First-principles data

At the DD-r2SCAN level, N-site C next to Al-site Mg (C_N–Mg_Al) in aluminium nitride (AlN) (minimum-energy configuration at every charge state) (remark: the spin is unsure; not checked against measurements) shows a defect relaxation volume for q = 0 of 8.7 Å³, a strain derivative of the formation energy in charge state 0 under tensile biaxial strain in the (001) plane of -246 meV/%, a lowest slope of formation energy vs. tensile strain among defect orientations, uniaxial stress along [100], charge 0 of -111 meV/% and a rate of change of the formation energy with uniaxial-stress tensile strain along [100], q = 0, highest value over orientations of -42 meV/%.
At the hybrid DFT (HSE06) level, an interstitial Pt atom (Ptᵢ) in gallium monoarsenide (GaAs) (minimum-energy configuration at every charge state) shows a relaxation volume in charge state +1 with the Fermi level at the valence band maximum of 20.5 Å³, a relaxation volume for q = +1, EF at the CBM of 39.3 Å³, a lower bound over defect orientations of the formation energy change per unit tensile biaxial strain in the (001) plane, charge +1, Fermi level at VBM of -130 meV/%, a largest (most positive) strain derivative of the formation energy among defect orientations, (001) biaxial tension, charge state +1, Fermi level at the valence band maximum of -93 meV/%, a minimum ∂E_form/∂ε over orientations, uniaxial tension along [110] with lateral relaxation, charge state +1, Fermi level at Ev of -76 meV/% and an upper limit over orientations of the formation energy vs. tensile strain slope, uniaxial stress along [110], charge +1, Fermi energy at the valence band edge of -31 meV/%.
At the hybrid DFT (HSE06) level, Si-site vanadium in 4H-carborundum (minimum-energy configuration at every charge state) (remark: not checked against measurements) shows a relaxation volume in charge state -1 with the Fermi level at the valence band maximum of 6.3 Å³, a relaxation volume for q = -1, EF at the CBM of 5.9 Å³, a ∂E^f/∂ε_biax, (001) plane, tensile ε > 0, q = -1, EF = VBM of -157 meV/% and a first derivative of the defect formation energy with respect to tensile strain, [100] uniaxial stress, q = -1, Fermi level pinned at the top of the valence band of -62 meV/%.
At the DD-r2SCAN level, Al-site Cr (Cr_Al) in rhombohedral lanthanum aluminium oxide (minimum-energy configuration at every charge state) (remark: rough, as the host's stress is far from linear; not checked against measurements) shows a relaxation volume in charge state +2 with the Fermi level at the valence band maximum of 1.4 Å³ and a relaxation volume for q = +2, EF at the CBM of -1.3 Å³.